Simulation summary

lithium hexafluorozirconate [No. 162]; r2SCAN meta-GGA; magnetization M 0.00 μ_B/atom
Bi2BaLi2 [No. 129]; r2SCAN meta-GGA; magnetization M 0.00 μ_B/atom
Zn12WMo11O48 [C2]; r2SCANh; magnetization M 0.00 μ_B/atom
RhLi3H4 [No. 63]; r2SCAN meta-GGA; magnetization M 0.00 μ_B/atom